| Compound | Case | Method | Remark | a-axis lattice constant [Å] | c lattice parameter [Å] |
|---|---|---|---|---|---|
| wurtzite Al$_{0.75}$Sc$_{0.25}$N with Si on 4.17% of the cation sites and C on 4.17% of the anion sites | cell and ions relaxed to zero stress, single Al$_{34}$Sc$_{12}$Si$_{2}$C$_{2}$N$_{46}$ SQS cell | r2SCAN+rVV10 | not checked against measurements | 3.222 | 4.987 |